Crystal & Symmetry & System & Method & Remark & Result \\
\hline
HgSiF$_6$ & R$\bar{3}$ & - & DFT (LDA) & - & computed minimum direct energy gap 3.394 eV \\
Cd$_3$SSe$_2$ & C2/m & - & HISS+SOC & - & computed band gap 0.93 eV \\
CsLaPbF6 & P3 & - & r2SCANh & - & computed band gap 6.59 eV \\
V$_6$CN$_2$ & P$\bar{3}$1m & - & DFT-PBEsol & - & mean atomic volume 10.3 Å^3/atom \\
Ru2PtCuAl2 & C2 & - & DFT-r2SCAN & - & density of states within about 0.2 eV of the Fermi energy 0.538 states/eV per atom; unscreened plasma energy averaged over polarisation directions 4.122 eV; mean ρ$_0$ × λ over crystal directions 13.54 10⁻¹⁶ Ω m² \\
AuLaSrS$_3$ & Cmcm & on the lattice of SrYAuS3 & DFT-PBEsol & without LO-TO splitting & top zone-centre optical mode 301 cm-1 \\
AlZnAsS & R3m & - & DFT-PBEsol & - & mean atomic volume 21.1 Å^3/atom \\
V$_3$Ba$_2$O$_9$ & P2$_1$ & +2.25% uniaxial strain along [001], other dimensions held & DFT-HSE06 & - & net magnetization 0.07 μB per atom \\
cubic perovskite TaLiO$_3$ & - & - & r2SCAN+D3(BJ) & without LO-TO splitting & top zone-centre optical mode 618 cm-1 \\
InAsO$_2$ & R$\bar{3}$m & - & SCAN & doubtful: it includes the strain energy of another functional's geometry & heat of formation -1.21 eV atom⁻¹ \\
Al$_3$Ni$_4$Nb$_2$Ge$_3$ & I4/mmm & at 20 GPa & HISS & - & mean atomic volume 12.0 Å^3/atom \\
In$_5$P$_4$Sb & Cm & +3% uniaxial strain along [100], other dimensions held & PET-OMAD-S+D3(BJ) (machine-learned potential) & without LO-TO splitting & top zone-centre optical mode 321 cm-1 \\